Calculated properties

crystal  symmetry  functional  formation energy [eV/atom]
CuPd2Ta  I4/mmm, #139  HSE06  -0.4